Relaxed structures from a DFT study of these cases:
- an O vacancy with added 2 H near the interface of monoclinic HfO2(001) on amorphous SiO2
- an O vacancy near the interface of monoclinic HfO2(001) on amorphous SiO2

They can include metastable forms and reference structures, such as a clean host or a free molecule. Learned potentials proposed many of the starting structures, and made any amorphous part.

A periodic cell (H2Hf50O177Si39, charge -1, net moment 1 μB), relaxed in r2SCAN:
268
Lattice="11.4649 0 0 0.1224 11.5557 0 0 0 26.6217" pbc="T T T"
O 0.534 4.087 0.045
O 10.494 1.841 0.097
O 2.878 8.651 0.086
O 7.938 8.835 0.1
O 3.453 11.329 0.074
O 1.174 6.736 0.201
O 6.175 4.173 0.294
O 2.787 2.305 0.507
O 9.643 5.305 0.509
O 0.587 9.32 0.514
O 7.45 0.249 0.633
Hf 5.674 11.406 0.703
O 5.454 7.017 0.76
Hf 3.542 6.787 0.963
Hf 9.996 9.021 0.978
Hf 0.785 2.24 1.216
Hf 7.777 4.492 1.244
Hf 9.129 0.787 1.404
Hf 4.748 3.201 1.382
Hf 2.418 10.109 1.547
Hf 0.142 5.589 1.581
O 3.626 4.899 1.735
Hf 6.833 7.983 1.676
O 1.2 0.32 1.759
O 8.321 2.686 1.797
O 5.874 9.726 1.883
O 10.639 7.359 1.991
O 5.492 1.452 2.354
O 10.147 10.692 2.397
O 0.931 3.78 2.533
O 7.766 6.168 2.46
O 3.309 8.366 2.56
O 10.826 1.756 2.728
O 8.626 8.675 2.714
O 3.889 10.981 2.748
O 6.312 4.024 2.818
O 1.705 6.285 2.798
O 3.574 2.867 3.225
O 10.349 5.128 3.226
O 8.17 0.57 3.295
O 1.275 9.752 3.271
O 5.914 7.589 3.499
Hf 0.23 0.017 3.652
Hf 7.169 2.306 3.693
Hf 2.643 4.629 3.692
Hf 9.513 6.983 3.714
Hf 4.861 9.361 3.744
Hf 4.001 1.063 4.024
Hf 1.798 7.942 4.131
Hf 8.688 10.303 4.104
Hf 10.882 3.362 4.153
Hf 6.343 5.692 4.178
O 1.962 0.806 4.38
O 6.674 10.05 4.44
O 8.877 3.068 4.481
O 4.345 5.403 4.458
O 11.252 7.573 4.545
O 5.897 1.321 5.029
O 10.577 10.562 5.038
O 1.34 3.649 5.083
O 8.252 5.937 5.114
O 3.679 8.259 5.15
O 11.174 1.479 5.315
O 4.394 10.739 5.33
O 6.63 3.79 5.385
O 2.092 6.093 5.397
O 8.974 8.395 5.36
O 3.627 2.05 5.895
O 1.394 8.972 5.918
O 8.308 11.27 5.943
O 10.529 4.378 5.96
O 5.984 6.583 6.051
Hf 1.619 1.751 6.271
Hf 10.875 8.635 6.34
Hf 6.301 10.961 6.301
Hf 8.508 4.059 6.357
Hf 3.953 6.365 6.376
Hf 9.93 0.427 6.711
Hf 5.35 2.752 6.72
Hf 3.142 9.663 6.743
Hf 0.807 5.081 6.784
Hf 7.729 7.344 6.796
O 2.16 11.451 7.004
O 8.956 2.22 7.073
O 4.399 4.539 7.118
O 6.72 9.107 7.063
O 11.346 6.873 7.212
O 10.919 10.281 7.637
O 6.251 1.05 7.652
O 1.692 3.361 7.685
O 8.619 5.65 7.77
O 4.037 7.961 7.753
O 0.135 1.308 7.908
O 4.818 10.532 7.919
O 7.047 3.633 8.012
O 2.486 5.926 8.03
O 9.377 8.207 8.014
O 8.897 0.113 8.539
O 4.327 2.447 8.532
O 2.058 9.322 8.511
O 11.219 4.742 8.607
O 6.708 7.033 8.685
Hf 7.94 1.893 8.92
Hf 5.688 8.807 8.935
Hf 1.138 11.143 8.856
Hf 3.378 4.225 8.973
Hf 10.264 6.529 9.069
Hf 4.78 0.623 9.305
Hf 0.216 2.915 9.339
Hf 9.401 9.835 9.359
Hf 7.15 5.204 9.474
Hf 2.534 7.569 9.469
O 2.765 0.299 9.611
O 9.677 2.563 9.728
O 7.416 9.563 9.661
O 5.136 4.888 9.864
O 0.569 7.101 9.908
O 11.305 10.15 10.187
O 6.668 0.868 10.257
O 2.081 3.196 10.27
O 9.015 5.435 10.421
O 4.475 7.751 10.382
O 0.514 1.008 10.489
O 5.159 10.247 10.501
O 7.409 3.303 10.601
O 2.879 5.616 10.64
O 9.74 7.956 10.691
O 4.397 1.628 11.08
O 2.136 8.81 11.117
O 11.308 3.876 11.224
O 8.978 10.951 11.164
Hf 2.384 1.224 11.485
O 6.747 6.097 11.51
Hf 9.283 3.546 11.585
Hf 7.043 10.425 11.595
Hf 4.748 5.892 11.66
Hf 0.165 8.249 11.707
Hf 10.802 11.498 11.76
Hf 6.232 2.149 11.935
Hf 3.915 9.456 11.93
Hf 1.595 4.582 12.014
H 9.835 1.724 12.164
Hf 8.459 7.004 12.327
O 7.576 8.712 12.307
O 3.028 11.136 12.286
O 5.097 3.888 12.571
O 1.485 6.85 12.582
O 11.031 9.817 12.708
O 2.594 2.889 12.787
O 6.75 0.463 12.902
O 4.043 7.633 12.964
O 0.651 0.673 13.112
O 7.858 2.875 13.128
O 9.384 4.916 13.095
O 10.518 7.053 13.131
O 5.43 10.216 13.145
O 3.296 5.348 13.29
O 4.862 1.677 13.635
Si 4.019 3.11 13.566
O 0.505 4.743 13.643
Si 2.746 6.851 13.589
Si 10.643 5.586 13.911
Si 5.412 0.063 14.085
O 1.66 9.823 14.201
O 8.084 6.916 14.317
Si 0.891 11.295 14.423
H 9.972 2.835 14.502
Si 8.523 3.139 14.642
O 4.182 11.219 14.972
O 3.688 3.462 15.073
O 2.358 7.413 15.059
O 10.884 11.032 15.1
O 6.376 0.255 15.405
O 10.499 5.483 15.525
Si 1.748 8.853 15.514
O 9.119 9.027 15.517
O 1.672 0.437 15.587
Si 8.24 7.662 15.718
O 8.058 2.136 15.851
Si 10.443 9.778 16.035
O 0.237 8.735 16.068
Si 3.121 11.207 16.136
O 6.786 7.982 16.337
Si 6.734 1.425 16.439
Si 4.315 3.537 16.541
O 2.698 9.669 16.544
O 5.616 2.596 16.62
O 4.613 5.109 16.765
O 8.922 6.819 16.959
Si 10.216 5.868 17.067
O 3.5 0.401 17.476
O 10.17 10.328 17.523
O 3.184 3.042 17.586
O 4.553 7.675 17.554
O 11.49 6.666 17.66
Si 6.041 8.317 17.713
O 6.994 0.797 17.912
Si 4.115 6.152 17.892
O 6.165 9.903 17.905
O 2.531 6.067 18.086
O 10.012 4.647 18.16
Si 2.973 1.643 18.362
O 1.414 1.437 18.718
Si 1.135 6.413 18.793
Si 6.888 11.027 18.813
O 6.622 7.658 19.099
Si 9.951 10.54 19.095
O 4.882 5.681 19.239
O 8.35 10.581 19.393
O 10.568 0.344 19.554
Si 10.688 4.362 19.636
O 3.907 1.696 19.671
O 0.62 5.183 19.711
O 1.319 7.733 19.686
Si 0.281 1.395 19.872
O 11.008 2.819 19.925
O 10.676 9.339 19.924
Si 6.09 6.429 20.001
O 5.83 11.263 20.018
O 7.322 5.435 20.273
Si 0.663 8.928 20.521
O 1.724 10.165 20.492
Si 4.725 0.778 20.712
O 9.748 4.842 20.869
O 1.05 1.015 21.272
O 5.45 6.843 21.447
O 5.761 1.739 21.488
Si 8.285 5.009 21.499
O 3.567 0.053 21.621
Si 2.096 11.271 21.635
O 5.191 4.221 21.978
O 7.712 3.592 22.107
O 0.491 8.481 22.074
Si 6.207 3.013 22.346
Si 5.02 5.733 22.547
O 8.272 6.194 22.634
O 3.535 5.864 23.109
O 1.642 10.619 23.07
Si 0.695 9.324 23.435
O 5.996 5.864 23.832
O 6.054 2.484 23.88
Si 7.4 6.621 23.954
O 10.719 9.781 23.981
O 7.132 8.186 24.231
O 10.134 0.696 24.325
O 11.232 2.989 24.408
O 1.722 4.666 24.357
O 8.246 10.452 24.515
O 3.531 1.451 24.581
Si 3.224 5.19 24.561
O 1.315 8.395 24.599
O 10.729 5.513 24.745
Si 9.781 10.776 24.816
Si 4.814 2.444 24.896
O 4.159 3.91 24.927
Si 0.339 4.36 25.057
Si 11.094 1.614 25.2
O 8.163 6.033 25.261
Si 7.26 9.42 25.297
O 1.131 1.077 25.659
O 3.446 6.236 25.713
O 5.923 10.19 25.728
Si 9.694 6.223 25.761
Si 2.765 1.103 25.971
O 10.145 7.731 26
Si 1.376 8.221 26.198
O 5.228 1.839 26.362
O 9.963 10.778 26.43

A periodic cell (H2Hf50O177Si39, charge -2), relaxed in r2SCAN:
268
Lattice="11.4649 0 0 0.1224 11.5557 0 0 0 26.6217" pbc="T T T"
O 10.506 1.842 0.113
O 0.536 4.093 0.062
O 2.891 8.652 0.11
O 7.948 8.829 0.108
O 3.469 11.334 0.083
O 1.172 6.745 0.198
O 6.207 4.175 0.295
O 2.799 2.314 0.506
O 9.658 5.323 0.511
O 0.602 9.334 0.532
O 7.472 0.251 0.651
Hf 5.694 11.415 0.725
O 5.454 7.026 0.8
Hf 3.54 6.794 1.01
Hf 10.008 9.036 0.998
Hf 0.799 2.255 1.235
Hf 7.798 4.504 1.262
Hf 9.144 0.801 1.432
Hf 4.778 3.207 1.391
Hf 0.158 5.605 1.599
Hf 2.442 10.125 1.57
O 3.652 4.893 1.739
Hf 6.846 7.991 1.7
O 1.224 0.34 1.768
O 8.345 2.7 1.81
O 5.897 9.741 1.896
O 10.65 7.371 1.992
O 5.521 1.463 2.36
O 10.166 10.708 2.402
O 0.954 3.798 2.542
O 7.787 6.183 2.47
O 3.337 8.391 2.581
O 10.846 1.775 2.737
O 8.644 8.697 2.73
O 6.332 4.038 2.822
O 1.752 6.309 2.775
O 3.917 11.002 2.76
O 3.606 2.88 3.233
O 10.379 5.153 3.241
O 8.2 0.594 3.325
O 1.294 9.776 3.275
O 5.947 7.617 3.524
Hf 0.252 0.041 3.67
Hf 7.193 2.333 3.723
Hf 2.676 4.644 3.699
Hf 9.534 7.007 3.737
Hf 4.891 9.389 3.773
Hf 4.029 1.083 4.056
Hf 1.829 7.969 4.146
Hf 8.704 10.322 4.137
Hf 10.905 3.382 4.178
Hf 6.375 5.706 4.201
O 1.988 0.826 4.39
O 8.901 3.099 4.487
O 4.372 5.432 4.453
O 11.279 7.604 4.538
O 6.696 10.086 4.459
O 10.6 10.595 5.044
O 5.934 1.341 5.054
O 1.372 3.68 5.08
O 8.28 5.963 5.122
O 3.709 8.291 5.166
O 11.198 1.504 5.314
O 4.419 10.771 5.347
O 6.653 3.812 5.386
O 2.125 6.136 5.377
O 9 8.424 5.372
O 3.66 2.071 5.909
O 1.419 9.02 5.907
O 10.557 4.386 5.985
O 8.339 11.253 6
O 6.011 6.604 6.059
Hf 1.648 1.784 6.281
Hf 10.899 8.687 6.346
Hf 6.322 10.994 6.346
Hf 8.526 4.057 6.396
Hf 3.982 6.395 6.387
Hf 9.953 0.475 6.746
Hf 5.399 2.768 6.769
Hf 0.831 5.151 6.771
Hf 7.752 7.371 6.818
Hf 3.161 9.697 6.768
O 2.201 11.493 7.024
O 8.939 2.206 7.064
O 4.416 4.558 7.107
O 6.737 9.137 7.082
O 11.379 6.942 7.196
O 10.949 10.306 7.644
O 6.27 1.056 7.701
O 1.716 3.415 7.674
O 8.645 5.675 7.766
O 4.056 7.992 7.766
O 0.169 1.357 7.881
O 4.825 10.548 7.944
O 7.057 3.655 8.001
O 2.509 5.98 8.006
O 9.395 8.227 8.044
O 2.061 9.355 8.511
O 4.334 2.469 8.555
O 11.337 4.892 8.594
O 9.024 0.171 8.658
O 6.708 7.073 8.669
Hf 1.131 11.184 8.865
Hf 3.388 4.261 8.967
Hf 5.699 8.833 8.958
Hf 8.011 1.897 9.052
Hf 10.304 6.585 9.098
Hf 4.772 0.64 9.344
Hf 0.265 3.025 9.304
Hf 7.174 5.238 9.44
Hf 9.438 9.835 9.419
O 9.716 2.914 9.505
Hf 2.534 7.599 9.476
O 2.754 0.271 9.684
O 7.43 9.575 9.69
O 5.124 4.961 9.825
O 0.569 7.245 9.95
O 11.32 10.262 10.225
O 6.643 0.772 10.292
O 2.151 3.207 10.285
O 0.494 1.148 10.417
O 9.001 5.582 10.405
O 4.466 7.753 10.408
O 5.157 10.224 10.53
O 7.293 3.454 10.563
O 2.854 5.655 10.595
O 9.792 8.042 10.776
O 4.426 1.591 11.133
O 11.361 4.055 11.12
O 2.153 8.894 11.117
O 9.01 10.789 11.234
Hf 2.354 1.224 11.522
Hf 9.292 3.539 11.486
O 6.741 6.119 11.502
Hf 4.767 5.919 11.61
Hf 7.092 10.403 11.636
Hf 10.545 0.302 11.656
Hf 6.382 2.147 11.838
Hf 0.196 8.377 11.787
Hf 3.892 9.486 11.945
Hf 1.613 4.606 11.992
H 10.351 2.165 12.201
Hf 8.486 6.965 12.304
O 7.502 8.663 12.328
O 3.032 11.16 12.392
O 5.166 3.805 12.534
O 1.508 6.881 12.532
O 11.14 10.117 12.741
O 2.622 2.88 12.814
O 7.242 0.532 13.04
O 0.62 0.672 13.003
O 9.402 4.979 12.995
O 4.033 7.725 13.033
O 5.495 10.442 13.104
O 7.924 2.903 13.155
O 3.36 5.381 13.207
O 10.539 7.134 13.207
Si 4.094 3.033 13.504
O 0.52 4.784 13.624
Si 2.756 6.848 13.563
H 9.633 0.951 13.743
O 4.825 1.526 13.675
Si 8.278 1.5 13.885
Si 10.623 5.586 13.881
O 1.534 9.452 14.062
Si 0.609 10.928 14.054
O 8.019 6.836 14.299
Si 5.146 11.521 14.262
O 3.898 3.506 15.006
O 3.907 10.82 14.99
O 2.3 7.198 15.086
O 10.724 10.793 15.052
O 1.394 0.127 15.302
O 6.018 0.15 15.523
O 8.031 1.663 15.494
O 10.439 5.38 15.498
Si 1.535 8.587 15.45
O 8.875 8.961 15.625
Si 8.106 7.525 15.724
O 11.455 8.416 15.884
Si 10.309 9.58 16.003
Si 2.729 10.986 16.061
Si 6.716 1.312 16.383
O 6.635 7.777 16.352
Si 4.442 3.524 16.501
O 5.798 2.637 16.613
O 2.317 9.477 16.561
O 4.654 5.086 16.844
O 8.831 6.682 16.947
Si 10.148 5.759 17.032
O 3.162 0.272 17.323
O 3.27 2.932 17.446
O 10.245 10.097 17.531
O 4.439 7.662 17.625
O 11.4 6.568 17.683
Si 5.959 8.248 17.72
O 7.056 0.714 17.85
Si 4.044 6.115 17.93
O 6.181 9.834 17.863
O 9.955 4.529 18.131
O 2.458 5.962 18.062
Si 2.897 1.574 18.225
O 1.347 1.589 18.664
Si 1.066 6.3 18.788
Si 6.927 10.949 18.766
O 6.544 7.628 19.12
Si 9.985 10.423 19.067
O 4.765 5.684 19.318
O 8.38 10.497 19.346
O 10.603 0.252 19.444
O 3.896 1.516 19.485
Si 10.611 4.271 19.617
O 0.571 5.048 19.688
O 1.264 7.604 19.708
Si 0.242 1.361 19.82
O 10.871 2.725 19.972
Si 6.013 6.411 20.034
O 10.671 9.274 19.992
O 5.891 11.223 19.984
O 7.243 5.404 20.27
Si 0.667 8.833 20.54
O 1.745 10.056 20.462
Si 4.719 0.721 20.613
O 9.683 4.821 20.831
O 1.054 0.935 21.18
O 5.675 1.772 21.375
O 3.574 0.001 21.54
Si 8.229 4.984 21.48
O 5.431 6.848 21.495
Si 2.105 11.203 21.569
O 5.147 4.228 22
O 7.66 3.56 22.076
O 0.525 8.419 22.103
Si 6.148 2.99 22.303
Si 5.005 5.734 22.592
O 8.24 6.169 22.615
O 1.662 10.593 23.023
O 3.525 5.883 23.159
Si 0.716 9.31 23.436
O 6.011 2.411 23.817
O 5.999 5.851 23.862
Si 7.403 6.614 23.956
O 10.741 9.791 23.96
O 7.133 8.18 24.236
O 10.141 0.696 24.332
O 11.224 2.992 24.429
O 1.74 4.63 24.384
O 8.267 10.433 24.513
O 3.52 1.444 24.587
Si 3.232 5.178 24.603
O 1.342 8.417 24.62
O 10.756 5.528 24.752
Si 9.799 10.769 24.817
Si 4.813 2.422 24.888
O 4.191 3.903 24.919
Si 0.344 4.359 25.077
Si 11.097 1.612 25.218
O 8.194 6.035 25.245
Si 7.273 9.414 25.308
O 1.135 1.07 25.661
O 5.944 10.199 25.737
O 3.453 6.21 25.762
Si 9.717 6.241 25.765
Si 2.765 1.103 25.985
O 10.158 7.753 25.996
Si 1.388 8.235 26.221
O 5.249 1.84 26.353
O 9.982 10.774 26.427

A periodic cell (H2Hf50O177Si39, charge -2), relaxed in r2SCAN:
268
Lattice="11.4649 0 0 0.1224 11.5557 0 0 0 26.6217" pbc="T T T"
O 0.541 4.087 0.032
O 10.503 1.833 0.078
O 2.873 8.656 0.086
O 7.936 8.843 0.094
O 3.46 11.328 0.073
O 1.164 6.738 0.195
O 6.145 4.181 0.276
O 2.772 2.302 0.49
O 9.654 5.3 0.513
O 0.581 9.319 0.511
O 7.457 0.256 0.593
Hf 5.681 11.414 0.681
O 5.431 7.03 0.752
Hf 3.522 6.791 0.971
Hf 9.985 9.03 0.976
Hf 0.778 2.239 1.214
Hf 7.752 4.504 1.22
Hf 9.118 0.802 1.394
Hf 4.728 3.206 1.386
Hf 0.126 5.589 1.58
Hf 2.403 10.111 1.552
O 3.599 4.899 1.726
Hf 6.807 8.002 1.67
O 1.19 0.327 1.758
O 8.306 2.699 1.772
O 5.844 9.747 1.869
O 10.62 7.364 1.979
O 5.466 1.446 2.341
O 7.734 6.179 2.426
O 10.123 10.7 2.377
O 0.904 3.78 2.525
O 3.28 8.367 2.556
O 10.803 1.752 2.717
O 8.602 8.684 2.706
O 6.286 4.026 2.792
O 1.681 6.287 2.792
O 3.847 10.978 2.771
O 3.542 2.866 3.219
O 10.318 5.13 3.205
O 8.134 0.574 3.262
O 1.238 9.755 3.261
O 5.884 7.604 3.481
Hf 0.198 0.018 3.657
Hf 7.128 2.307 3.682
Hf 2.605 4.631 3.697
Hf 9.483 6.989 3.706
Hf 4.826 9.371 3.756
Hf 3.957 1.066 4.036
Hf 10.845 3.364 4.147
Hf 1.761 7.948 4.134
Hf 8.648 10.318 4.104
Hf 6.303 5.701 4.159
O 1.92 0.797 4.394
O 4.306 5.412 4.436
O 6.637 10.062 4.437
O 8.839 3.047 4.472
O 11.213 7.577 4.542
O 5.852 1.338 5.016
O 10.538 10.57 5.036
O 1.297 3.654 5.077
O 8.204 5.952 5.074
O 3.634 8.278 5.141
O 11.136 1.486 5.326
O 8.936 8.413 5.349
O 4.359 10.752 5.342
O 6.586 3.799 5.351
O 2.052 6.1 5.38
O 3.575 2.046 5.896
O 10.471 4.415 5.901
O 1.346 8.983 5.913
O 8.265 11.313 5.916
O 5.935 6.601 6.016
Hf 1.571 1.732 6.301
Hf 8.459 4.069 6.335
Hf 10.829 8.645 6.348
Hf 6.255 10.986 6.315
Hf 3.904 6.374 6.37
Hf 9.887 0.429 6.736
Hf 5.302 2.766 6.719
Hf 0.746 5.071 6.769
Hf 7.672 7.371 6.775
Hf 3.082 9.682 6.764
O 2.103 11.456 7.042
O 8.958 2.256 7.11
O 4.337 4.545 7.098
O 6.681 9.147 7.064
O 11.308 6.878 7.202
O 6.2 1.067 7.642
O 1.622 3.359 7.679
O 8.534 5.67 7.712
O 3.976 7.966 7.731
O 10.869 10.285 7.65
O 0.077 1.293 7.947
O 6.982 3.638 7.945
O 4.756 10.547 7.935
O 2.415 5.921 8.01
O 9.332 8.206 8.008
O 8.81 0.092 8.52
O 4.273 2.461 8.532
O 11.081 4.688 8.508
O 2.005 9.321 8.521
O 6.611 7.059 8.61
Hf 7.877 1.891 8.906
Hf 5.616 8.829 8.934
Hf 3.285 4.227 8.97
Hf 10.219 6.535 9.046
Hf 1.051 11.124 8.951
Hf 4.663 0.648 9.357
Hf 0.144 2.904 9.36
Hf 7.014 5.238 9.391
Hf 9.362 9.831 9.4
Hf 2.463 7.556 9.467
O 2.664 0.333 9.659
O 7.361 9.497 9.698
O 9.628 2.431 9.846
O 5.034 4.928 9.802
O 0.501 7.082 9.895
O 6.626 0.861 10.231
O 2.029 3.114 10.234
O 11.242 10.051 10.232
O 8.874 5.486 10.315
O 4.402 7.734 10.343
O 7.302 3.375 10.481
O 5.096 10.24 10.515
O 0.361 0.927 10.574
O 2.767 5.553 10.653
O 9.652 7.914 10.703
O 11.181 4.148 11.037
O 4.368 1.611 11.129
O 2.079 8.77 11.1
O 8.926 10.928 11.161
Hf 9.209 3.778 11.399
O 6.667 6.159 11.439
Hf 2.236 1.293 11.598
Hf 4.655 5.914 11.624
Hf 6.991 10.387 11.601
Hf 0.112 8.194 11.725
Hf 6.262 2.135 11.877
Hf 3.826 9.48 11.939
Hf 10.704 11.427 11.993
Hf 1.534 4.317 12.087
H 0.833 2.571 12.179
O 2.936 11.132 12.281
Hf 8.359 7.013 12.361
O 7.54 8.745 12.431
O 5.228 3.963 12.525
O 8.205 2.486 12.683
O 1.391 7.054 12.823
O 10.99 9.723 12.796
O 6.731 0.415 12.88
O 2.814 2.854 12.921
O 4.031 7.615 12.932
O 9.193 4.909 13.052
O 10.393 6.985 13.125
O 3.214 5.345 13.234
O 5.335 10.228 13.172
O 0.654 0.559 13.255
Si 4.231 3.197 13.594
O 0.378 4.717 13.592
Si 2.743 6.856 13.624
O 5.085 1.787 13.689
Si 9.144 1.63 13.85
Si 10.48 5.499 13.876
Si 5.42 0.086 14.064
H 10.208 2.67 14.094
O 1.743 9.768 14.299
O 7.994 6.84 14.365
Si 0.941 11.207 14.564
O 4.132 11.471 14.937
O 4.074 3.714 15.082
O 2.57 7.371 15.164
O 10.958 10.879 15.249
O 8.335 1.779 15.337
O 6.382 0.118 15.396
O 10.34 5.288 15.486
O 9.347 8.755 15.515
Si 1.947 8.806 15.605
O 1.659 0.36 15.771
Si 8.293 7.535 15.766
Si 10.58 9.577 16.127
Si 7.041 1.341 16.2
Si 3.207 11.239 16.193
O 0.475 8.679 16.267
O 6.903 8.008 16.425
O 6.056 2.647 16.469
Si 4.736 3.58 16.529
O 2.955 9.656 16.553
O 4.968 5.127 16.953
Si 10.202 5.676 17.041
O 8.919 6.651 17.019
O 3.572 3.016 17.504
O 0.102 6.414 17.515
O 3.596 0.384 17.562
O 4.66 7.693 17.64
O 10.131 10.057 17.59
O 7.325 0.771 17.713
Si 6.149 8.346 17.789
Si 4.242 6.158 17.968
O 6.318 9.931 17.953
O 2.64 6.019 18.062
O 10.023 4.505 18.196
Si 3.147 1.72 18.348
O 1.558 1.694 18.651
Si 1.185 6.299 18.697
Si 7.077 11.123 18.734
Si 10.057 10.526 19.11
O 6.705 7.694 19.192
O 10.807 0.315 19.309
O 4.886 5.77 19.404
O 8.482 10.709 19.467
O 1.24 7.655 19.567
O 3.971 1.79 19.73
Si 10.734 4.288 19.663
O 0.681 5.094 19.663
Si 0.43 1.405 19.777
O 5.992 11.473 19.881
O 11.05 2.753 20.014
Si 6.158 6.475 20.095
O 10.741 9.394 20.055
O 7.376 5.446 20.32
O 1.871 10.021 20.438
Si 0.736 8.85 20.501
Si 4.821 0.819 20.689
O 9.807 4.82 20.894
O 1.198 0.911 21.139
Si 8.344 4.997 21.534
Si 2.225 11.169 21.543
O 3.82 11.511 21.522
O 5.794 1.732 21.586
O 5.565 6.883 21.563
O 5.245 4.236 21.996
O 7.764 3.581 22.137
O 0.612 8.392 22.058
Si 6.252 3.028 22.396
Si 5.066 5.735 22.594
O 8.314 6.166 22.688
O 1.737 10.565 22.991
O 3.565 5.873 23.11
Si 0.763 9.296 23.392
O 6.09 2.536 23.939
O 6.021 5.82 23.897
O 10.784 9.796 23.901
Si 7.414 6.6 23.989
O 7.133 8.166 24.236
O 10.149 0.688 24.299
O 1.704 4.705 24.329
O 11.255 2.979 24.396
O 8.291 10.406 24.471
O 3.551 1.444 24.575
Si 3.212 5.204 24.558
O 1.338 8.394 24.598
O 10.709 5.498 24.739
Si 9.824 10.75 24.772
Si 4.814 2.459 24.909
O 4.123 3.908 24.921
Si 0.338 4.36 25.048
Si 11.107 1.601 25.183
O 8.157 6.028 25.313
Si 7.279 9.418 25.28
O 1.139 1.047 25.628
O 3.435 6.243 25.712
O 5.947 10.208 25.692
Si 9.701 6.222 25.772
Si 2.768 1.095 25.961
O 10.146 7.736 25.981
Si 1.374 8.224 26.198
O 5.217 1.847 26.371
O 9.987 10.755 26.387
